Computed values

* Cs2SiH6 (space group Fm-3m), reaction: emptying_H2: the RPA on a reaction (on r2SCAN's orbitals, with some energies from r2SCAN) (remark: with the correction of another form of a product) mean energy to give off all its H2 by the RPA 0.72 eV per molecule
* AlLiH4 (space group P2_1/c), reaction: emptying_H2: the RPA on a reaction (on r2SCAN's orbitals) mean energy to give off all its H2 by the RPA 0.50 eV per molecule
* AlFeLiH6 (space group R3), reaction: emptying_H2: the RPA on a reaction (on r2SCAN's orbitals) mean energy to give off all its H2 by the RPA 0.43 eV per molecule
* IrScH3 (space group P4/mbm): the RPA on a reaction (on r2SCAN's orbitals) mean energy to give off all its H2 by the RPA -0.52 eV per molecule